First-principles data

Crystal & Symmetry & Theory & Remark & Energy of mixing from InSe and GaSe in the Fm-3m structure [meV/atom] \\
\hline
In3GaSe4 & Pm-3m & HISS & doubtful & 6.771 \\